Calculated properties

compound, symmetry, method, remark, result
LaCuF5, "C2/c, no. 15", r2SCAN meta-GGA, -, formation energy from the elements -3.3 eV per atom
K2LiRh3F12, "R-3m, no. 166", r2SCAN meta-GGA, -, average partial charge on potassium by Bader partitioning 0.94 e; average partial charge on lithium by Bader partitioning 0.92 e; average partial charge on rhodium by Bader partitioning 1.68 e; average partial charge on fluorine by Bader partitioning -0.65 e
YBiO3, C2/m, r2SCAN shifted to the HSE06 gap, -, direct absorption onset at α = 1 μm⁻¹ 3.94 eV; theoretical absorption onset relative to the band gap 0.63 eV; direct absorption onset at α = 10 μm⁻¹ 4.05 eV; direct-transition absorption coefficient α(589 nm) 0.00 per μm; theoretical maximum power conversion efficiency of a 0.5 μm thick solar cell from direct absorption 0.0 %
MgPtZn, Imma, r2SCAN meta-GGA, -, ħω_p 5.93 eV; rms Fermi velocity ⟨v_F²⟩^(1/2) 8.96 ×10⁵ m/s; figure of merit ρ0λ 13.2 ×10⁻¹⁶ Ω m²; minimum unscreened plasma frequency 4.22 eV; highest plasma frequency ωp in any direction 7.16 eV; best-axis ρλ 9.06 ×10⁻¹⁶ Ω m²
C3H9B3Cl9N3Si3, "R3c, no. 161", r2SCAN+rVV10 shifted to the HSE06 gap, -, n⊥c (λ = 589 nm) 1.71; refractive index nc at 589 nm 1.63
V3MoRh2, "Cmmm, no. 65", r2SCAN meta-GGA, -, average Bader volume of V 10.0 Å^3; average Bader volume of Mo 16.9 Å^3; average Bader volume of Rh 18.4 Å^3
C13H10N2O3, P-1, r2SCAN+rVV10, -, distance between the nearest hydrogen and nitrogen atoms 1.02 Å; distance between the nearest carbon and hydrogen atoms 1.08 Å; distance between the nearest carbon and oxygen atoms 1.23 Å; distance between the nearest oxygen and nitrogen atoms 1.23 Å; dNN(C–C) 1.38 Å
Cs2TcP2, Ibam, r2SCAN+rVV10, -, main component Vzz of the EFG tensor at Cs -8.33 ×10²¹ V/m²; cesium electric field gradient (EFG) asymmetry parameter 0.21; unsigned quadrupole coupling constant (QCC) of Cs 0.691 MHz; highest Cs NQR frequency 0.147 MHz; main component Vzz of the EFG tensor at Tc -7.39 ×10²¹ V/m²; technetium electric field gradient (EFG) asymmetry parameter 0.20
Ti6In2S, "P-62m, no. 189", r2SCAN meta-GGA, "metallic, and in good metals electrons carry most of the heat", ratio of bulk modulus to shear modulus 2.36; longitudinal wave speed cL 5.60 km/s; transverse sound velocity 2.91 km/s; Debye-averaged speed of sound 3.26 km/s; θD 375 K; minimum lattice thermal conductivity κ_min 0.95 W m⁻¹ K⁻¹
Mg6RhPt2, P-3m1, r2SCAN meta-GGA, -, optical reflectivity R at 450 nm 56 %; optical reflectivity R at 550 nm 56 %; optical reflectivity R at 633 nm 61 %; optical reflectivity R at 650 nm 62 %
BaSnVF6, "P1, no. 1", r2SCAN+U, -, electron DOS mass mde 1.2 m0; conduction-band effective DOS at 300 K 3.5e+19 cm⁻³; energy separation to the next conduction band of the same spin 0.87 eV; exchange splitting between the conduction band minima of the two spin channels 0.02 eV; valence band DOS mass 29 m0; valence band effective density of states Nv at 300 K 4e+21 cm⁻³
BaHg2F8, "C2, no. 5", r2SCAN meta-GGA, -, formation energy from the elements -2.1 eV per atom